MgNiSiO4 in Imma, ion: Mg, by: vacancy, directions: 1 by r²SCAN+U (on a learned potential's structures, which DFT didn't relax again where its forces were small, with any size correction from that potential's own relaxations) (remark: here with no correction for the supercell's size) -> V_Mg hopping barrier E_mig for the easiest percolating pathway 0.96 eV